* ligand-transfer intermediate in the gas-phase reaction WF₆ + BH₃ → WHF₅ + BH₂F, spin singlet, original and newly formed bonds coexisting: ωB97X-D3(BJ) separation of the boron and fluorine atoms between which the reaction forms a bond 1.49 Å, Mayer bond index of the B-F bond that the reaction creates 0.65
* transition state in the aqueous cleavage of the B-F bond of [BF3-F]⁻ by water, 3 further explicit waters, in pure water, direct path with no adduct; at this point: B-O forms and B-F breaks: B3LYP-D4/C-PCM d(B–F) for the bond to the leaving group 2.431 Å, imaginary frequency magnitude 233 cm^-1, forming B–O bond distance 2.270 Å, forming bond–leaving group bond angle 178 °